rhombohedral ordered MgGa0.5In1.5O4 (space group R-3m, rhombohedral) was studied in rSCAN (remark: doubtful: it includes the strain energy of another functional's geometry), where its heat of formation equals -2.22 eV/atom.
tetragonal CdPbSb2 (space group P-4m2, tetragonal) (under 2 GPa) was studied in AM05, where its Fermi-surface average of v_F equals 4.801 10⁵ m/s.
monoclinic GeTi3O8 (space group C2, monoclinic) was studied in SevenNet-0 (machine-learned potential), where its heat of formation equals -2.70 eV/atom.
Within DFT-LDA, orthorhombic PbSnSTe (space group Pmm2, orthorhombic) (-0.5% (001) biaxial strain) is found to have a longest center-to-vertex distance in the S coordination polyhedron of 3.027 angstrom and a strain component in the direction normal to (001) of 0.427 %.